Ti3Co3Ge2Si [P-62m], -1% biaxial strain in the (0001) plane; DFT (LDA) (remark: doubtful: the average over energy may be far from the value at the Fermi level itself, and can even change the other way); electronic DOS in a window of about ±0.2 eV centered on the Fermi energy 0.840 states/eV per atom